{"formula": "gaseous B(vinyl)2", "case": "name: divinylboron", "xc": "binary-encounter-Bethe (BEB) theory on Hartree-Fock orbitals with an ωB97M-V threshold", "remark": "not checked against measurements", "rate coefficient for ionization by electron impact (Maxwell–Boltzmann distribution, k_BT_e = 2 eV) [m³/s]": 1e-15, "rate coefficient for ionization by electron impact (Maxwell–Boltzmann distribution, k_BT_e = 3 eV) [m³/s]": 4.8e-15, "rate coefficient for ionization by electron impact (Maxwell–Boltzmann distribution, k_BT_e = 5 eV) [m³/s]": 2.1e-14, "rate coefficient for ionization by electron impact (Maxwell–Boltzmann distribution, k_BT_e = 10 eV) [m³/s]": 9.1e-14}
{"formula": "reaction 1/2 [RhCl(PF3)2]2(g) + 1/2 chd(g) → Rh(s) + 1/2 C6H6(g) + 2 PF3(g) + HCl(g)", "case": "chd: 1,3-cyclohexadiene", "xc": "optB88-vdW//rev-vdW-DF2", "remark": "this method missed its lab check, putting depositions too far uphill", "electronic energy change of the reaction, ΔE [eV]": 1.02, "ΔG at 200 °C with each gas at 1 bar [eV]": -1.03, "ΔG at 300 °C with each gas at 1 bar [eV]": -1.40, "ΔG at 400 °C with each gas at 1 bar [eV]": -1.77}
{"formula": "polar orthorhombic (Pca21) ZrO2 with Yb on 12.5% of the cation sites and compensating vacancies on 3.12% of the O sites", "case": "zero external stress, one Zr28Yb4O62 SQS supercell, one domain, index 1 for the long axis and 3 for the polar axis, pointing along P relative to fluorite", "xc": "r2SCAN+rVV10", "remark": "not checked against measurements", "e31 [C/m²]": 0.10, "e32 [C/m²]": -1.45, "e15 [C/m²]": -0.16, "e24 [C/m²]": 1.08}
{"formula": "neon–tungsten neutral-atom pair in isolation", "case": "most stable electronic state found within the spin-unrestricted approach", "xc": "scalar-relativistic Hartree-Fock", "remark": "unlike r2SCAN's", "2M_S at R = 0.7 Å": 2, "2M_S at R = 1.2 Å": 4, "2M_S at R = 1.8 Å": 6}
{"formula": "4H-SiC", "sg": "P63mc", "case": "S on C's site, 4H polytype, hexagonal (h) C site, charge +2", "xc": "r2SCAN", "radial distance R of the 3 nearest Si atoms from S [Å]": 2.18, "S–Si bond-stretching force constant (3 nearest Si neighbours) [eV/Å²]": 8.3, "S–Si distance (4th nearest Si atom) [Å]": 2.20, "bond-stretching force constant k between S and its 4th closest Si atom [eV/Å²]": 7.7}
{"formula": "non-crystalline InGaZnO4 formed by cooling at 270 kelvin per picosecond", "case": "Zn atom (neighbours O at 1.94, 2.00, 2.06 and 2.20 Å; nearest metal Zn at 3.11 Å; 2.09 Å from the defect) at an O vacancy (charge +1; the missing O was bonded to 2 In and 2 Zn; nearest metals Zn at 1.8 Å, In at 2.0 Å, Zn at 2.1 Å, In at 2.4 Å and Ga at 3.4 Å)", "xc": "r2SCAN", "remark": "a learned potential made the glass; it may ionize in a larger cell; this form is never the stable one in HSE06", "s-projected atomic spin population (PAW sphere) [electrons]": 0.014, "p-projected spin density integrated over the atomic PAW sphere [electrons]": 0.008, "local d spin magnetization in the PAW sphere [electrons]": 0.006}
{"formula": "Ru(0001), with a quarter layer of O in hcp hollows (2×2)", "case": "Si atom (bonded to N and 3 C; one of 2 alike) of intact adsorbed SiMe3(NHSiMe3), coverage 0.99 per nm²", "xc": "PBEsol ΔSCF on r2SCAN+rVV10 geometries", "remark": "not checked against measurements; the hole is probably overscreened in this small cell", "core-level Si 2p3/2 binding-energy shift (relative to Si bonded to N and 3 C in gaseous SiMe3(NHSiMe3), after adding the adsorbate-free surface's work function) [eV]": -0.15}
{"formula": "the reaction Ni(acac)2* → Ni(CH3C(O)CC(CH3)O)(acac)* + H* on Al/Ni-terminated NiAl(110) precovered with 21.9 Ni per nm²", "case": "1.64 nm² cell, acac: acetylacetonate", "xc": "r2SCAN+rVV10//rev-vdW-DF2", "remark": "the same calculation in rev-vdW-DF2 missed its lab check on clean surfaces' barriers; the surface itself rearranges; may include the slab's own magnetism; the program warned about an electronic state; it binds differently on the clean surface", "change in transition-state energy from the clean surface, with both energies relative to the gas [eV]": -2.25}
{"formula": "NbCl5 adsorbed on a free monolayer of MoS2", "case": "coverage 0.72 per nm², intact", "xc": "rev-vdW-DF2//r2SCAN+rVV10", "remark": "not checked against measurements", "adsorption energy, defined as E(adsorbate/surface) − E(surface) − E(free adsorbate) [eV]": -0.44}
{"formula": "Ti/Ta(110) (single adatom)", "xc": "r2SCAN+rVV10", "remark": "this method missed its lab check on barriers; functionals disagree on its spin", "hopping diffusion barrier E_hop along the lowest-barrier direction [eV]": 0.188}
{"formula": "amorphous Ga2O3", "case": "Ga atom (neighbours O at 1.78, 1.88, 1.91 and 1.94 Å; nearest metal Ga at 2.79 Å; 1.91 Å from the defect) at an O vacancy (charge +1; the missing O was bonded to 3 Ga; nearest metals Ga at 1.8 Å, Ga at 1.8 Å, Ga at 1.9 Å, Ga at 3.4 Å and Ga at 3.5 Å)", "xc": "r2SCAN", "remark": "not checked against measurements; a learned potential made the glass; this method's Ga and In couplings were 30 to 70% too small in two measured radicals; the isotropic part lacks core polarization; this form is never the stable one in HSE06", "isotropic average Tr(A)/3 of the ⁶⁹Ga hyperfine tensor [MHz]": 26.1, "⁶⁹Ga hyperfine tensor principal component with the smallest absolute value [MHz]": 15.9, "principal ⁶⁹Ga hyperfine coupling constant of intermediate magnitude [MHz]": 18.4, "largest-magnitude principal component of the gallium-69 hyperfine interaction [MHz]": 44.0}
{"formula": "NiO adsorbed on Ni(111)", "xc": "RPBE//rev-vdW-DF2", "remark": "the same calculation in rev-vdW-DF2 missed its lab check", "energy of adsorption (negative = exothermic) [eV]": -3.14, "ΔEf (vs. Ni(s), H2O(g), H2(g)) [eV]": 1.63}
{"formula": "Sc-doped wurtzite AlN with Sc on 16.7% of cation sites, filling adjacent (0001) planes one after another", "case": "Al40Sc8N48 cell at its equilibrium lattice parameters", "xc": "r2SCAN+rVV10", "calculated density [g/cm3]": 3.325, "effective frequency of polar phonons polarized perpendicular to c [1/cm]": 638, "effective polar optical phonon frequency parallel to the c axis [1/cm]": 586}
{"formula": "wurtzite beryllium oxide", "sg": "P63mc", "case": "V_O, charge state 0, defect concentration 1×10²⁰ cm⁻³, orientational average", "xc": "PBEsol (partly with r2SCAN force constants) + T-matrix and Boltzmann transport", "remark": "the same calculation in r2SCAN missed its lab check; a lower structure may have been missed; this charge state may not be the stable one", "loss of lattice thermal conductivity (LTC) at room temperature [%]": 34, "extra thermal resistivity at room temperature [m K/kW]": 1.4}
{"formula": "gaseous TiF3(NMe2)⁺", "case": "doublet, cation of: (dimethylamido)trifluorotitanium", "xc": "ωB97X-D3(BJ)", "zero-point vibrational energy (ZPVE) [eV]": 2.391}
{"formula": "the reaction SiClN(CH3)2* → N(CH3)2* + SiCl* on Si-terminated tetragonal MoSi2(112)", "xc": "harmonic transition-state theory on r2SCAN+rVV10//rev-vdW-DF2", "remark": "the same calculation in rev-vdW-DF2 missed its lab check on barriers; the surface itself rearranges", "log10 of the reverse reaction rate per site in s⁻¹ at unit coverages and 300 °C": 10.0}